Computed values

| Crystal | Symmetry | Case | Functional | Remark | Result |
|---|---|---|---|---|---|
| HfZrO4 | Pc | defect pair of a Ti dopant on a Hf site and a Sr dopant on a Hf site, alloy with ordered site occupancies, energetically preferred defect structure taken separately for each charge | HSE06 | the pair may not be bound; the supercell may bias an open shell's anisotropy; not checked against measurements | min eig(Pij), elastic dipole tensor, q = -3, EF − E_VBM = 0 (positive for expansion) 13.6 eV; P2 (principal elastic dipole components ordered P1 ≤ P2 ≤ P3, positive = expansive), q = -3, EF = E_VBM 21.1 eV; largest principal value of the elastic dipole tensor in charge state -3 with the Fermi level at the VBM (positive for lattice expansion) 29.8 eV |
| ethanol on bare IrO2(110) | - | coverage 0.83 per nm², reacted: split into C2H5O (on Ir) and H (on O), 1 O-H bond opened | rev-vdW-DF2 | the same calculation in r2SCAN+rVV10 missed its lab check; the thin slab distorts; other products may be lower | reactive adsorption energy relative to the gas-phase molecule (negative = exothermic) -2.64 eV |
| corundum (Al2O3) | - | defect pair of an Y dopant on an Al site and a Ge dopant on an Al site, charge 0, spin 1/2, about C3 symmetry, nucleus: Y with 6 O at 2.07 to 2.27 Å, part of the defect, 2.98 Å from the atom with the most spin | HSE06 | this charge is never the stable one; the isotropic part lacks core polarization | smallest-magnitude principal value of the ⁸⁹Y hyperfine tensor 1.67 MHz; ⁸⁹Y hyperfine A-tensor eigenvalue of second-largest magnitude 1.98 MHz; ⁸⁹Y hyperfine A-tensor eigenvalue of largest magnitude 1.98 MHz |
| MoSi2(110) surface step SiBrCl(a) → SiBr(a) + Cl(a) (tetragonal phase, Mo/Si-terminated) | - | - | rev-vdW-DF2 | not checked against measurements | reaction energy with each species adsorbed separately -0.31 eV |